Calculated properties

crystal & space group & theory & net magnetic moment (non-collinear calculation) [μB per formula unit] \\
\hline
trigonal FeScGaIrO$_{6}$ & P31m, no. 157 & r²SCAN, by a search for non-collinear orders & 0.00 \\
MnFeGa2Rh4O12 & Pmm2 & r²SCAN+U, by a search for non-collinear orders & 0.00 \\
cubic Ba$_{3}$SrTi$_{2}$Tc$_{2}$O$_{12}$ & Pn-3m, no. 224 & r²SCAN, by a search for non-collinear orders & 0.00 \\
orthorhombic MnFe$_{6}$In$_{4}$AlO$_{18}$ & Amm2, no. 38 & r²SCAN+U+rVV10, by a search for non-collinear orders & 0.00 \\
monoclinic K$_{2}$Ba$_{6}$Cr$_{2}$ZrTiRu$_{4}$O$_{24}$ & C2/m, no. 12 & r²SCAN, by a search for non-collinear orders & 3.51 \\
tetragonal Ba$_{2}$MnO$_{4}$ & I4/mmm, no. 139 & r²SCAN+U, by a search for non-collinear orders & 0.00 \\
monoclinic Mn$_{3}$S$_{4}$ & C2/m, no. 12 & r²SCAN+rVV10, by a search for non-collinear orders & 0.00 \\
hexagonal indium manganite & P6$_{3}$cm, no. 185 & r²SCAN+U, by a search for non-collinear orders & 0.00 \\